Computed values

PBE gives the (001) surface of ordered W0.5Mo0.5Si2 (I4_1/amd) (d_slab = 11.7 Å) a work function of 4.53 eV.